Calculated properties

formula & symmetry & case & functional & remark & stretching force constant between Sn and As (the 4 nearest As) [eV/Å²] \\
\hline
cubic indium arsenide & F-43m & tin dopant on an indium site (Sn_In), defect charge of +1 & r2SCAN & the host's gap nearly or wholly closes in this functional & 5.4 \\